Simulation summary

iron nickel germanide (FeNi6Ge) (space group P4/mmm) by v2-sregTM => near-Fermi-level density of states (DOS, window half-width ≈ 0.2 eV) 0.652 states/eV per atom, spin polarization ratio near the Fermi energy -51.59 %, highest spin moment of any atom 2.985 μB